Crystal & Case & Method & Remark & Closest F-Ir approach [angstrom] & Bader-analysis charge state of the fluorine solute (negative = electrons gained) [e] & Normal expansion relative to the clean grain boundary [angstrom] \\
\hline
F solutes at the symmetric Σ11 (113)[1$\bar{1}$0] tilt boundary in fcc Ir & taking the place of iridium atoms, 8.16 solute atoms per square nanometre & DFT-r2SCAN & the solute changed the boundary's structure & 2.10 & -0.65 & -0.25 \\